Simulation summary

H-covered 2×2 GaN(0001) with adsorbed N adatoms, reaction Al(CH3)3(g) + H* → Al(CH3)2* + CH4(g) (exchange with a surface group; the molecule's C atom bonds to the surface group's H atom, and the rest of the molecule stays on the surface) at a surface N adatom, slab model with a 1.05 nm² lateral cell / transition-state theory on HSE06-D3(BJ)//r2SCAN+rVV10 (remark: not checked against measurements; a lower path may exist) / common logarithm of the barrier-crossing frequency per free site, in s⁻¹, from the gas at 1 Torr and 700 °C 1.4 / common logarithm of the barrier-crossing frequency per free site, in s⁻¹, from the gas at 1 Torr and 900 °C 1.3 / common logarithm of the barrier-crossing frequency per free site, in s⁻¹, from the gas at 1 Torr and 1100 °C 1.3 / log10 k (s⁻¹) for barrier crossing from the adsorbed state, 700 °C 7.9 / log10 k (s⁻¹) for barrier crossing from the adsorbed state, 900 °C 8.7 / log10 k (s⁻¹) for barrier crossing from the adsorbed state, 1100 °C 9.3
Si(111) terminated with one F per outermost Si atom, etch step (*Si)3Si• + SF4(g) → (*Si)3SiF + SF3(g) (the dangling bond taking F from SF4), periodic surface cell, 1.15 nm² in area / transition-state theory on HSE06-D3(BJ)//r2SCAN+rVV10 with a CCSD(T) cluster correction (remark: this method missed its lab check on barriers; semilocal DFT tends to lower or remove radicals' barriers) / log10 of the gas-surface reaction rate per open site in s⁻¹ at 1 Torr and 25 °C, gas phase as the initial state -1.0 / log10 of the gas-surface reaction rate per open site in s⁻¹ at 1 Torr and 250 °C, gas phase as the initial state 0.3 / log10 of the gas-surface reaction rate per open site in s⁻¹ at 1 Torr and 600 °C, gas phase as the initial state 1.2 / log10 k (k in s⁻¹) at 25 °C, starting from the adsorbed state 6.2 / log10 k (k in s⁻¹) at 250 °C, starting from the adsorbed state 9.0 / log10 k (k in s⁻¹) at 600 °C, starting from the adsorbed state 10.6
α-cristobalite SiO₂(101) surface with 4.9 single silanol groups/nm², reaction O-GaMe2* + H → O-GaMe(CH2)* + H2 (hydrogen abstraction by a radical; following O-H* + GaMe3 → O-GaMe2* + CH4; the grafted Ga is bonded to one O and one OH of the surface), simulation box cross-sectional area: 1.63 nm2 / transition-state theory on HSE06-D3(BJ)//r2SCAN+rVV10 (remark: not checked against measurements) / common logarithm of the reaction rate in s⁻¹ per open site under 1 Torr of reactant gas at 100 °C 1.4 / common logarithm of the reaction rate in s⁻¹ per open site under 1 Torr of reactant gas at 200 °C 2.2 / common logarithm of the reaction rate in s⁻¹ per open site under 1 Torr of reactant gas at 300 °C 2.8 / common logarithm of the reaction rate in s⁻¹ per open site under 1 Torr of reactant gas at 400 °C 3.1
2×1-reconstructed Ge(001), otherwise H-terminated, reaction Si2H6(g) → SiH3* + SiH3* (dissociative adsorption) at the two atoms of one dimer (bare Ge and bare Ge), slab model with a 2.56 nm² lateral cell / transition-state theory on HSE06-D3(BJ)//r2SCAN+rVV10 (remark: r2SCAN+rVV10 missed its lab check on barriers) / common logarithm of the barrier-crossing frequency per free site, in s⁻¹, from the gas at 1 Torr and 300 °C 3.4 / common logarithm of the barrier-crossing frequency per free site, in s⁻¹, from the gas at 1 Torr and 400 °C 3.1 / common logarithm of the barrier-crossing frequency per free site, in s⁻¹, from the gas at 1 Torr and 500 °C 3.0 / log10 k (s⁻¹) for barrier crossing from the adsorbed state, 300 °C 9.1 / log10 k (s⁻¹) for barrier crossing from the adsorbed state, 400 °C 9.5 / log10 k (s⁻¹) for barrier crossing from the adsorbed state, 500 °C 9.8
Si0.5Ge0.5(100), with OH on each dimer's Si and H on its Ge, on alternate sides of the row, etch step (*Ge)(*GeH)(*Si)Si(OH) + HF(g) → (*Ge)(*GeH)(*Si)SiF + H2O(g) (HF replacing OH), at the Si that starts bonded to O at 1.66, Si at 2.36, Ge at 2.40 and Ge at 2.47 Å, whose 1.66 Å bond breaks, 1.22 nm² cell / transition-state theory on r2SCAN+rVV10 (remark: this method missed its lab check on barriers; one random arrangement of the alloy) / log10 of the elementary-step rate per free surface site in s⁻¹ from the gas at p = 1 Torr and T = 250 °C -2.0 / log10 of the elementary-step rate per free surface site in s⁻¹ from the gas at p = 1 Torr and T = 600 °C -0.3 / log₁₀ of the surface reaction rate constant k (s⁻¹) from the adsorbed state at 25 °C -6.3 / log₁₀ of the surface reaction rate constant k (s⁻¹) from the adsorbed state at 250 °C 1.7 / log₁₀ of the surface reaction rate constant k (s⁻¹) from the adsorbed state at 600 °C 5.9
H-terminated Si(001)-(2×1) with one subsurface C atom directly below the reaction site, reaction GeH4(g) + H* → GeH3* + H2(g) (exchange with a surface group; the molecule's Ge atom gives one of its own H atoms to the leaving group, and takes the surface's) at a surface Si atom, slab model with a 2.36 nm² lateral cell / transition-state theory on ωB97M-V//r2SCAN+rVV10 (remark: not checked against measurements) / common logarithm of the barrier-crossing frequency per free site, in s⁻¹, from the gas at 1 Torr and 400 °C -9.9 / common logarithm of the barrier-crossing frequency per free site, in s⁻¹, from the gas at 1 Torr and 600 °C -6.4 / common logarithm of the barrier-crossing frequency per free site, in s⁻¹, from the gas at 1 Torr and 800 °C -4.1 / common logarithm of the barrier-crossing frequency per free site, in s⁻¹, from the gas at 1 Torr and 1000 °C -2.6 / log10 k (s⁻¹) for barrier crossing from the adsorbed state, 400 °C -2.6 / log10 k (s⁻¹) for barrier crossing from the adsorbed state, 600 °C 1.2
H-terminated Si(001)-(2×1) with one subsurface P atom directly below the reaction site, reaction Si3H8(g) + H* → SiH3* + Si2H6(g) (exchange with a surface group; the molecule's Si atom gives one of its own H atoms to the leaving group, and takes the surface's) at a surface Si atom, slab model with a 2.36 nm² lateral cell / transition-state theory on r2SCAN+rVV10 (remark: not checked against measurements; its electronic state is in doubt; other bonds change too) / common logarithm of the barrier-crossing frequency per free site, in s⁻¹, from the gas at 1 Torr and 400 °C -7.6 / common logarithm of the barrier-crossing frequency per free site, in s⁻¹, from the gas at 1 Torr and 600 °C -5.2 / common logarithm of the barrier-crossing frequency per free site, in s⁻¹, from the gas at 1 Torr and 800 °C -3.7 / common logarithm of the barrier-crossing frequency per free site, in s⁻¹, from the gas at 1 Torr and 1000 °C -2.7 / log10 k (s⁻¹) for barrier crossing from the adsorbed state, 400 °C 1.8 / log10 k (s⁻¹) for barrier crossing from the adsorbed state, 600 °C 4.6
bare NiAl(110), etch step SF6(g) → 2 F (each on 1 Al) + SF4 (on 1 Ni), where the SF4 is held only through its F, with no bond from its S to the surface (SF6 breaking its S-F bond), 0.92 nm² cell / transition-state theory on r2SCAN+rVV10 (remark: not checked against measurements; a structure isn't fully relaxed) / log10 of the gas-surface reaction rate per open site in s⁻¹ at 1 Torr and 25 °C, gas phase as the initial state 0.3 / log10 of the gas-surface reaction rate per open site in s⁻¹ at 1 Torr and 250 °C, gas phase as the initial state 1.8 / log10 of the gas-surface reaction rate per open site in s⁻¹ at 1 Torr and 600 °C, gas phase as the initial state 2.8 / log10 k (k in s⁻¹) at 25 °C, starting from the adsorbed state 7.6 / log10 k (k in s⁻¹) at 250 °C, starting from the adsorbed state 10.2
β-Si₃N₄(0001) (NH₂: 6.0/nm², NH: 6.0/nm²), reaction N-SiH2(NEt2)* + N → N-SiH(NEt2)* + NH (hydrogen abstraction by a radical; following N-H* + SiH2(NEt2)2 → N-SiH2(NEt2)* + HNEt2; the grafted Si is bonded to one NH of the surface), simulation box cross-sectional area: 1.50 nm2 / transition-state theory on r2SCAN+rVV10 (remark: not checked against measurements; the products lie above the transition state) / common logarithm of the reaction rate in s⁻¹ per open site under 1 Torr of reactant gas at 100 °C 3.5 / common logarithm of the reaction rate in s⁻¹ per open site under 1 Torr of reactant gas at 200 °C 3.8 / common logarithm of the reaction rate in s⁻¹ per open site under 1 Torr of reactant gas at 300 °C 4.0 / common logarithm of the reaction rate in s⁻¹ per open site under 1 Torr of reactant gas at 400 °C 4.2 / log10 k for the surface reaction of the adsorbed reactant (k in s⁻¹, 100 °C) 9.7
bare rutile TiO2(110), ligand transfer O* + SO2Cl2 → O-SO2Cl* + Cl*, which hands Cl to a top Ti atom (originally bonded to 5 O), 1.15 nm² cell / transition-state theory on r2SCAN+rVV10 (remark: not checked against measurements; a higher saddle may lie on the way; sensitive to the slab's thickness; the barrier may be largely the molecule's release from another site) / log10 of the gas-surface reaction rate per open site in s⁻¹ at 1 Torr and 150 °C, gas phase as the initial state -8.7 / log10 of the gas-surface reaction rate per open site in s⁻¹ at 1 Torr and 250 °C, gas phase as the initial state -6.9 / log10 of the gas-surface reaction rate per open site in s⁻¹ at 1 Torr and 350 °C, gas phase as the initial state -5.6 / log10 k (k in s⁻¹) at 150 °C, starting from the adsorbed state -7.8 / log10 k (k in s⁻¹) at 250 °C, starting from the adsorbed state -3.8 / log10 k (k in s⁻¹) at 350 °C, starting from the adsorbed state -1.1
clean GaAs(001)-β2(2×4), reaction In(CH3)3(g) → In(CH3)2* + CH3* (dissociative adsorption) at the two atoms of one dimer (bare As and bare As), dimer in the top layer, surface cell of 2.55 nm² / transition-state theory on rev-vdW-DF2//r2SCAN+rVV10 (remark: r2SCAN+rVV10 missed its lab check on barriers) / common logarithm of the barrier-crossing frequency per free site, in s⁻¹, from the gas at 1 Torr and 400 °C -4.0 / common logarithm of the barrier-crossing frequency per free site, in s⁻¹, from the gas at 1 Torr and 550 °C -3.1 / common logarithm of the barrier-crossing frequency per free site, in s⁻¹, from the gas at 1 Torr and 700 °C -2.4 / log10 k (s⁻¹) for barrier crossing from the adsorbed state, 400 °C 4.4 / log10 k (s⁻¹) for barrier crossing from the adsorbed state, 550 °C 5.9 / log10 k (s⁻¹) for barrier crossing from the adsorbed state, 700 °C 7.0
clean Si(001)-2×1 with a single Sb atom at the nearest non-bonded equivalent surface site, reaction GeH4(g) → GeH3* + H* (dissociative adsorption) at the two atoms of one dimer (bare Si and bare Si), slab model with a 2.36 nm² lateral cell / transition-state theory on RPBE//r2SCAN+rVV10 (remark: r2SCAN+rVV10 missed its lab check on barriers) / common logarithm of the barrier-crossing frequency per free site, in s⁻¹, from the gas at 1 Torr and 400 °C -0.3 / common logarithm of the barrier-crossing frequency per free site, in s⁻¹, from the gas at 1 Torr and 600 °C 0.5 / common logarithm of the barrier-crossing frequency per free site, in s⁻¹, from the gas at 1 Torr and 800 °C 1.0 / common logarithm of the barrier-crossing frequency per free site, in s⁻¹, from the gas at 1 Torr and 1000 °C 1.4
otherwise clean InP(001)-2×4 with mixed dimers, reaction AsH3(g) + CH3* → AsH2* + CH4(g) (exchange with a surface group; the molecule's H atom bonds to the surface group's C atom, and the rest of the molecule stays on the surface) at a surface In atom, a neighbouring P bears H, 2.77 nm² cell / transition-state theory on HSE06-D3(BJ)//r2SCAN+rVV10 (remark: not checked against measurements) / common logarithm of the barrier-crossing frequency per free site, in s⁻¹, from the gas at 1 Torr and 400 °C -4.8 / common logarithm of the barrier-crossing frequency per free site, in s⁻¹, from the gas at 1 Torr and 550 °C -3.5 / common logarithm of the barrier-crossing frequency per free site, in s⁻¹, from the gas at 1 Torr and 700 °C -2.6 / log10 k (s⁻¹) for barrier crossing from the adsorbed state, 400 °C 2.1 / log10 k (s⁻¹) for barrier crossing from the adsorbed state, 550 °C 3.8 / log10 k (s⁻¹) for barrier crossing from the adsorbed state, 700 °C 4.9
clean Si(001)-(2×1) surface with one Ga substituted just below the reaction site, reaction SiH4(g) → SiH3* + H* (dissociative adsorption) at the two atoms of one dimer (bare Si and bare Si), slab model with a 2.36 nm² lateral cell / transition-state theory on RPBE//r2SCAN+rVV10 (remark: r2SCAN+rVV10 missed its lab check on barriers) / common logarithm of the barrier-crossing frequency per free site, in s⁻¹, from the gas at 1 Torr and 400 °C -0.5 / common logarithm of the barrier-crossing frequency per free site, in s⁻¹, from the gas at 1 Torr and 600 °C 0.3 / common logarithm of the barrier-crossing frequency per free site, in s⁻¹, from the gas at 1 Torr and 800 °C 0.8 / common logarithm of the barrier-crossing frequency per free site, in s⁻¹, from the gas at 1 Torr and 1000 °C 1.2
hydroxylated monoclinic ZrO₂(-111) with 4.5 bridging OH/nm², reaction O-Zr(NMe2)3* + H2O → O-Zr(NMe2)2(OH)* + HNMe2 (co-reactant's ligand exchange; following O-H* + Zr(NMe2)4 → O-Zr(NMe2)3* + HNMe2; the grafted Zr is bonded to two O of the surface), slab model with a 1.33 nm² lateral cell / transition-state theory on RPBE//r2SCAN+rVV10 (remark: r2SCAN+rVV10 missed its lab check on barriers; a higher saddle may lie on the way; the barrier may be largely the molecule's release from another site) / common logarithm of the barrier-crossing frequency per free site, in s⁻¹, from the gas at 1 Torr and 200 °C -4.1 / common logarithm of the barrier-crossing frequency per free site, in s⁻¹, from the gas at 1 Torr and 300 °C -3.1 / common logarithm of the barrier-crossing frequency per free site, in s⁻¹, from the gas at 1 Torr and 400 °C -2.4 / log10 k (s⁻¹) for barrier crossing from the adsorbed state, 100 °C -0.8 / log10 k (s⁻¹) for barrier crossing from the adsorbed state, 200 °C 2.0 / log10 k (s⁻¹) for barrier crossing from the adsorbed state, 300 °C 3.8
α-AlF₃(01-12) with a single AlF₃ ad-unit, ligand transfer F* + GaCl3 → Cl* + GaFCl2, which hands Cl to the added Al atom (originally bonded to 5 F), periodic surface cell, 1.92 nm² in area / transition-state theory on rev-vdW-DF2//r2SCAN+rVV10 (remark: r2SCAN+rVV10 missed its lab check on barriers; a higher saddle may lie on the way; a lower path may exist; the barrier may be largely the molecule's release from another site; the products lie above the transition state) / log10 of the gas-surface reaction rate per open site in s⁻¹ at 1 Torr and 350 °C, gas phase as the initial state -1.5 / log10 k (k in s⁻¹) at 150 °C, starting from the adsorbed state -7.6 / log10 k (k in s⁻¹) at 250 °C, starting from the adsorbed state -3.5 / log10 k (k in s⁻¹) at 350 °C, starting from the adsorbed state -0.7
bare Cu(111) surface, etch step CF4(g) → CF3 (on 1 Cu) + F (on 3 Cu) (CF4 breaking its C-F bond), periodic surface cell, 0.88 nm² in area / transition-state theory on r2SCAN+rVV10 (remark: not checked against measurements) / log10 of the gas-surface reaction rate per open site in s⁻¹ at 1 Torr and 25 °C, gas phase as the initial state -23.9 / log10 of the gas-surface reaction rate per open site in s⁻¹ at 1 Torr and 250 °C, gas phase as the initial state -11.8 / log10 of the gas-surface reaction rate per open site in s⁻¹ at 1 Torr and 600 °C, gas phase as the initial state -5.1 / log10 k (k in s⁻¹) at 25 °C, starting from the adsorbed state -17.0 / log10 k (k in s⁻¹) at 250 °C, starting from the adsorbed state -3.8
otherwise H-covered Ge(001)-2×1, reaction SiH2Cl2(g) → SiH2Cl* + Cl* (dissociative adsorption; SiH2Cl goes to the Ge atom and Cl to the Sn atom) at the two atoms of one dimer (bare Ge and bare Sn), 2.56 nm² cell / transition-state theory on rev-vdW-DF2//r2SCAN+rVV10 (remark: r2SCAN+rVV10 missed its lab check on barriers; a barrierless path may exist) / common logarithm of the barrier-crossing frequency per free site, in s⁻¹, from the gas at 1 Torr and 300 °C -2.0 / common logarithm of the barrier-crossing frequency per free site, in s⁻¹, from the gas at 1 Torr and 400 °C -1.5 / common logarithm of the barrier-crossing frequency per free site, in s⁻¹, from the gas at 1 Torr and 500 °C -1.1 / log10 k (s⁻¹) for barrier crossing from the adsorbed state, 300 °C 6.1 / log10 k (s⁻¹) for barrier crossing from the adsorbed state, 400 °C 7.0 / log10 k (s⁻¹) for barrier crossing from the adsorbed state, 500 °C 7.6
CoSi₂(111) (clean, Si-Co-Si termination), etch step HF(g) → F (on 1 Si) + H (on 1 Co and 1 Si) (HF breaking its H-F bond), periodic surface cell, 1.10 nm² in area / transition-state theory on RPBE//r2SCAN+rVV10 (remark: not checked against measurements) / log10 of the gas-surface reaction rate per open site in s⁻¹ at 1 Torr and 25 °C, gas phase as the initial state -3.1 / log10 of the gas-surface reaction rate per open site in s⁻¹ at 1 Torr and 250 °C, gas phase as the initial state -0.4 / log10 of the gas-surface reaction rate per open site in s⁻¹ at 1 Torr and 600 °C, gas phase as the initial state 1.1